Computed values

Compound  Symmetry  Theory  Result
Hf3PaNa4S8  R-3m, No. 166  r2SCAN meta-GGA  average Na Bader charge 0.86 e; average Pa Bader charge 2.01 e; average Hf Bader charge 1.95 e; average S Bader charge -1.41 e
CsY(CO3)2  C2/c  r2SCAN meta-GGA  average Cs Bader charge 0.90 e; average Y Bader charge 2.36 e; average C Bader charge 2.35 e; average O Bader charge -1.33 e
IrCrNbTi  F-43m, No. 216  r2SCAN meta-GGA  average Ti Bader charge 1.39 e; average Nb Bader charge 1.00 e; average Cr Bader charge -0.10 e; average Ir Bader charge -2.29 e
Pd4Ca2GeSb3  P-4m2, No. 115  r2SCAN meta-GGA  average Ca Bader charge 1.46 e; average Pd Bader charge -0.69 e; average Ge Bader charge 0.01 e; average Sb Bader charge -0.06 e
Al2PtSc8  Immm, No. 71  r2SCAN meta-GGA  average Sc Bader charge 1.13 e; average Pt Bader charge -3.56 e; average Al Bader charge -2.73 e
Pd14ZrSc  P4/mmm, No. 123  r2SCAN meta-GGA  average Sc Bader charge 1.67 e; average Zr Bader charge 1.84 e; average Pd Bader charge -0.25 e
SnNa4Cl6  Cmcm, No. 63  r2SCAN meta-GGA  average Na Bader charge 0.88 e; average Sn Bader charge 1.37 e; average Cl Bader charge -0.82 e
HfDy3Tl3S8  R-3m, No. 166  r2SCAN+rVV10  average Tl Bader charge 0.65 e; average Dy Bader charge 1.94 e; average Hf Bader charge 2.26 e; average S Bader charge -1.25 e
RuMnV4  P4/mmm, No. 123  r2SCAN meta-GGA  average V Bader charge 0.49 e; average Mn Bader charge -0.66 e; average Ru Bader charge -1.28 e
Mg3Y2Ca  P4/mmm, No. 123  r2SCAN meta-GGA  average Ca Bader charge 1.21 e; average Y Bader charge 0.99 e; average Mg Bader charge -1.06 e
ScLa6Te8  R-3, No. 148  r2SCAN+rVV10  average La Bader charge 1.51 e; average Sc Bader charge 1.47 e; average Te Bader charge -1.32 e
C8H3NOS2  P2_1/c, No. 14  r2SCAN+rVV10  average C Bader charge 0.20 e; average H Bader charge 0.10 e; average O Bader charge -1.18 e; average N Bader charge -1.27 e; average S Bader charge 0.28 e